Q: What does r2SCAN+rVV10 give for triclinic K2SnSe3 (P-1, #2)?
A: The K RMS displacement per axis at 298 K is 0.181 angstrom, the Sn RMS displacement per axis at 298 K is 0.140 angstrom and the Se RMS displacement per axis at 298 K is 0.163 angstrom.

Task: estimate the r2SCAN+rVV10 result for monoclinic C4H6O6Zn (P2_1/c, #14).
Answer: Zn RMS displacement per axis at 298 K 0.110 angstrom, H RMS displacement per axis at 298 K 0.170 angstrom, C RMS displacement per axis at 298 K 0.110 angstrom and O RMS displacement per axis at 298 K 0.121 angstrom